[PBE0-D3(BJ)//ωB97X-D3(BJ)] the reactant complex of the gas-phase insertion Si(CH3)3(N(CH3)2) + SiH2 → CH3N(CH3)Si(CH3)2SiH2CH3, singlet (remark: not checked against measurements): enthalpy at 298 K relative to the separated reactants = -141.3 kJ/mol
[PW6B95-D3(BJ)//ωB97X-D3(BJ)] product adduct in the gas-phase ligand-exchange reaction of MoF5 with AlH3 to give MoHF4 and AlH2F, doublet (remark: not checked against measurements): enthalpy at 298 K relative to the separated reactants = -267.1 kJ/mol
[PBE0-D3(BJ)//ωB97X-D3(BJ)] product complex of the gas-phase silylation Hf(N(CH3)2)4 + SiH4 → Hf(N(CH3)2)3(SiH3) + HN(CH3)2, singlet (remark: not checked against measurements): enthalpy at 298 K relative to the separated reactants = 6.9 kJ/mol
[PBE0-D3(BJ)//ωB97X-D3(BJ)] intermediate of the gas-phase ligand exchange Ir(EtCp)(chd) + AlH3 → IrH(chd) + AlH2(EtCp), singlet, with both the old and the new bonds; chd: 1,3-cyclohexadiene (remark: not checked against measurements): enthalpy at 298 K relative to the separated reactants = -103.4 kJ/mol
[PBE0-D3(BJ)//ωB97X-D3(BJ)] intermediate of the gas-phase ligand exchange Pt(MeCp)(CH3)3 + AlCl3 → Pt(CH3)3Cl + Al(MeCp)Cl2, singlet, with both the old and the new bonds (remark: not checked against measurements): enthalpy at 298 K relative to the separated reactants = -97.4 kJ/mol
[PBE0-D3(BJ)//ωB97X-D3(BJ)] reactant complex of the gas-phase abstraction Mo((CH3)3CN)2(N(CH3)2)2 + H → Mo(CH3C(CH2)(CH3)N)((CH3)3CN)(N(CH3)2)2 + H2, doublet (remark: not checked against measurements): enthalpy at 298 K relative to the separated reactants = -42.4 kJ/mol
[PBE0-D3(BJ)//ωB97X-D3(BJ)] complex between the products TiI3 and HI of the gas-phase TiI4 + H abstraction reaction, doublet (remark: not checked against measurements): enthalpy at 298 K relative to the separated reactants = -104.6 kJ/mol
[PBE0-D3(BJ)//ωB97X-D3(BJ)] entrance-channel complex of the protolysis Al(CH3)3(g) + CH3CH(CH3)OH(g) → Al(CH3CH(CH3)O)(CH3)2(g) + CH4(g), singlet (remark: not checked against measurements): enthalpy at 298 K relative to the separated reactants = -83.6 kJ/mol
[r2SCAN-D4//ωB97X-D3(BJ)] product complex of the gas-phase silylation CoCp(CO)2 + SiH4 → Co(SiH3)(CO)2 + CpH, singlet (remark: not checked against measurements): enthalpy at 298 K relative to the separated reactants = -9.2 kJ/mol
[ωB97M-V//ωB97X-D3(BJ) (ωB97X-V for some structures)] product adduct in the gas-phase ligand-exchange reaction of MoOF4 with Al(CH3)2Cl to give MoOClF3 and Al(CH3)2F, singlet (remark: not checked against measurements): enthalpy at 298 K relative to the separated reactants = -112.8 kJ/mol
[PW6B95-D3(BJ)//ωB97X-D3(BJ)] intermediate of the gas-phase reaction Al(CH3CH(CH3)O)(CH3)2 + cyclo[OSiH2OSiH2OSiH2OSiH2] → Al(OSiH2OSiH2OSiH2OSiH2OCH(CH3)2)(CH3)2, singlet, with both the old and the new bonds; second reactant: a molecular model of a siloxane ring of four Si; surface modeled: silica (remark: not checked against measurements): enthalpy at 298 K relative to the separated reactants = -100.9 kJ/mol
[PBE0-D3(BJ)//ωB97X-D3(BJ)] reactant complex (RC) of the silylation CuCl(g) + Si2H6(g) → Cu(SiH3)(g) + SiH3Cl(g), singlet (remark: not checked against measurements): enthalpy at 298 K relative to the separated reactants = -112.9 kJ/mol